Computed values

formula & system & theory & remark & diffusion activation energy of the defect (charge state +1, 100–400 °C) [eV] & log10 of the pre-exponential factor of the diffusion coefficient in cm²/s, q = +1, from 100 to 400 °C \\
\hline
hydrogen interstitial (H_i) in low-density amorphous InGaZnO$_{4}$, density 4.75 g/cc & N = 168 atoms, sample 8 & r2SCAN + transition-state theory & a learned potential made the glass; the activation energy is too high, to judge by measurements & 1.70 & -2.0 \\